Simulation summary

Task: estimate the DD-r2SCAN result for the H-C pair (H(i)–C(O)) in corundum (Al2O3) (ground-state structure at each charge state q) (remark: not checked against measurements).
Answer: minimum principal component of the elastic dipole tensor, charge state +1, Fermi level at the valence band maximum (positive for expansion) 3.6 eV, intermediate principal value of the elastic dipole tensor (positive = expansive) for charge state +1, Fermi level at the VBM 8.4 eV and most positive principal value of the elastic dipole tensor for charge state +1, Fermi level pinned at the VBM (positive for an expansive defect) 24.5 eV

Q: What does DD-r2SCAN give for an oxygen divacancy (VO–VO) in O4 Si1 Zr1 (space group I41/amd) (ground-state structure at each charge state q) (remark: not checked against measurements)?
A: The minimum principal component of the elastic dipole tensor for q = 0 (positive = expansive) is -11.2 eV, the intermediate eigenvalue of the elastic dipole tensor in charge state 0 (positive for lattice expansion) is -4.7 eV and the elastic dipole tensor, max. principal value (q = 0, > 0 for expansion) is -4.1 eV.

Task: estimate the HSE06 result for a substitutional Co impurity (CoC) in cubic diamond (C) (ground-state structure at each charge state q).
Answer: minimum principal component of the elastic dipole tensor for q = 0 (positive = expansive) 17.5 eV, intermediate eigenvalue of the elastic dipole tensor in charge state 0 (positive for lattice expansion) 17.5 eV and elastic dipole tensor, max. principal value (q = 0, > 0 for expansion) 32.9 eV

Task: estimate the DD-r2SCAN result for a Zn substitutional on Al (ZnAl) in Al1 N1 (ground-state structure at each charge state q) (remark: not checked against measurements).
Answer: minimum principal component of the elastic dipole tensor, charge state +1, Fermi level at the valence band maximum (positive for expansion) 1.2 eV, intermediate principal value of the elastic dipole tensor (positive = expansive) for charge state +1, Fermi level at the VBM 7.2 eV and most positive principal value of the elastic dipole tensor for charge state +1, Fermi level pinned at the VBM (positive for an expansive defect) 10.8 eV